Computed values

XA-type CoFe2Si, temperature: 300; Boltzmann equation in r2SCAN; mean relative phonon linewidth at 300 K (BTE, r2SCAN) 0.40 %; relative coherence contribution to the lattice thermal conductivity at 300 K (BTE, r2SCAN) 1.00 %
SnMnF6 (R-3, No. 148), temperature: 300; Boltzmann equation in r2SCAN; mean relative phonon linewidth at 300 K (BTE, r2SCAN) 3.91 %; relative coherence contribution to the lattice thermal conductivity at 300 K (BTE, r2SCAN) 10.17 %
GaHgSbTe (Pmn2_1, No. 31), temperature: 300, grain: 20; Boltzmann equation in r2SCAN+rVV10; mean relative phonon linewidth at 300 K (BTE, r2SCAN) 2.76 %; relative coherence contribution to the lattice thermal conductivity at 300 K (BTE, r2SCAN) 5.69 %
Sb2Se2S (R-3m, No. 166); Boltzmann equation in r2SCAN+rVV10; mean relative phonon linewidth at 300 K (BTE, r2SCAN) 16.80 %
NaAlSe2 (I4/mcm); Boltzmann equation in r2SCAN; mean relative phonon linewidth at 300 K (BTE, r2SCAN) 10.59 %
MoInO3 (P-1, No. 2), temperature: 300; Boltzmann equation in r2SCAN; mean relative phonon linewidth at 300 K (BTE, r2SCAN) 2.35 %; relative coherence contribution to the lattice thermal conductivity at 300 K (BTE, r2SCAN) 10.74 %
LiAsTeO6 (P-31c, No. 163); Boltzmann equation in r2SCAN; mean relative phonon linewidth at 300 K (BTE, r2SCAN) 8.06 %
wittichenite Cu3BiS3; Boltzmann equation in r2SCAN; mean relative phonon linewidth at 300 K (BTE, r2SCAN) 16.56 %
Tl3NaTe2 (C2/m, No. 12); Boltzmann equation in r2SCAN+rVV10; mean relative phonon linewidth at 300 K (BTE, r2SCAN) 15.90 %
ScMgGdO4 (Pnma, No. 62), temperature: 300; Boltzmann equation in r2SCAN; mean relative phonon linewidth at 300 K (BTE, r2SCAN) 2.65 %; relative coherence contribution to the lattice thermal conductivity at 300 K (BTE, r2SCAN) 10.86 %
Bi2SnS4 (R-3m); Boltzmann equation in r2SCAN+rVV10; mean relative phonon linewidth at 300 K (BTE, r2SCAN) 13.09 %
Y2AgTe (R-3m), temperature: 300; Boltzmann equation in r2SCAN; mean relative phonon linewidth at 300 K (BTE, r2SCAN) 3.00 %; relative coherence contribution to the lattice thermal conductivity at 300 K (BTE, r2SCAN) 5.71 %